Simulation summary

According to MACE-MPA-0+D3(BJ) (machine-learned potential), a two-dimensional crystal of Hf2ZrS2Se4 (Cm) (1L nanosheet) has a formation energy of -1.37 eV/atom.
At the LDA level, the (100) Si3GeSn2 surface (Imm2) (film thickness: 8.2 Å, termination: H) (remark: doubtful: it includes the strain energy of another functional's geometry) shows a surface energy relative to the bulk and H2 molecules of 0.016 J/m².
According to PBEsol, Y3BiCl12 (Im-3m) (remark: doubtful: the cell and its end members may not have kept one structure) has an energy of mixing from BiCl3 and YCl3 in the Pm-3m structure of 10.48 meV/atom.
At the PBE level, Cd4GeSiO8 (P3m1) shows a calculated widest gap near the Fermi level of 1.139 eV and a calculated gap between filled and empty levels of 1.139 eV.
According to PBEsol, Hf2N2O (I4/mmm) has a formation energy of -2.33 eV/atom.
At the PBE level, the (010) surface of MoAg (P21/m) (8.2 Å film) (remark: doubtful: it includes the strain energy of another functional's geometry) shows a surface energy of 1.68 J/m2.
At the PBEsol level, the (001) surface of PdSi (Pmmn) (20.0 Å film) shows a mean distance to the nearest neighbour of 2.443 Å, a distance between the film's outermost nuclei of 18.12 Å and a shortest distance between two atoms of 2.365 Å.
At the HSE06+D3(BJ) level, the (11-20) surface of BaAgAs (P63/mmc) (6.8 Å film) shows a calculated smallest direct gap of 0.516 eV.
At the PBEsol level, the (010) surface of ScInN2 (C2/m) (4.9 Å film) shows a mean distance to the nearest neighbour of 2.184 Å, a distance between the film's outermost nuclei of 3.331 Å and a shortest distance between two atoms of 2.042 Å.
At the r2SCAN level, Cu substituting for Pt (next to 4 Ge, 4 Pt and 2 Si) in Pt2GeSi (Pmc21) (1 in 16) (remark: doubtful: it includes the strain energy of another functional's geometry) shows a substitution energy of 1.39 eV.
At the PBEsol level, Ge substituting for P in zircon-type ScPO4 (I41/amd) (1 in 6) (remark: doubtful: the moment doesn't fit the electron count, so bands are partly filled on this k-mesh) shows a net spin moment of the cell of 0.766 μB and a largest spin moment on one atom of 0.067 μB.
At the PBE0 level, a (001) slab of C2/c clinoferrosilite (ferrous metasilicate) (film thickness 7.5 Å) shows a net magnetic moment of 0.80 μB/atom.
According to PBE, Cu3In2AlO6 (C2/m) (remark: doubtful) has a hole mass (harmonic mean over directions) of 6.438 m_e.
At the WC level, a (0001) slab of rhenium (Re) (P6_3/mmc) (film thickness 15.7 Å) shows a work function of 5.17 eV. Experiment gives Re (hcp, P63/mmc) a work function of 5.5 eV ((0001) face, highest reported value).
According to AM05, the (11-20) In2GaSb3 surface (P3m1) (film thickness 6.8 Å) (remark: doubtful: it includes the strain energy of another functional's geometry) has a surface energy of 0.44 J/m2.
According to HSE06@PBE, a (11-20) film of AlBN2 (about 7 Å thick, with Sb for the outermost N) has an ionization energy of 5.42 eV.